First-principles data

Crystal	Case	Functional	Remark	Back-bond scission count per cell
initially clean Pd(111) after adsorption of 7.6 F atoms per nm²	0.79 nm² supercell	r²SCAN+rVV10	a rebuilt layer, which a real surface needn't reach; its electronic state is in doubt; r2SCAN+rVV10's magnetism here may be an artefact	5
nitrogen-modified NiSi(010) (initially bare, 0.9 adsorbed N/nm², Pnma indexing with b as the smallest lattice constant)	1.13 nm² supercell	r²SCAN+rVV10	a rebuilt layer, which a real surface needn't reach; the starting surface has a lower form	7